DFT results

- m-hafnium dioxide, molybdenum interstitial, spin-polarized, total moment 0 μB at charge state 0 and 1 μB at charge state -1, not the lowest-energy structure but a metastable one at charge state 0: HSE06 (remark: a lower electronic state was found; the carrier changes its orbital on the way; such barriers missed their lab check, and real ones can be far lower) Marcus electron-capture barrier, q = 0 0.01 eV
- decomposition of surface-bound SiCl₃CH₃ to surface-bound SiCl₂CH₃ and chlorine adatom on Ru(0001): r2SCAN+rVV10//rev-vdW-DF2 (remark: the same calculation in rev-vdW-DF2 missed its lab check) reaction barrier measured from the adsorbed reactant 0.51 eV, TS energy vs. gas-phase reactant -0.37 eV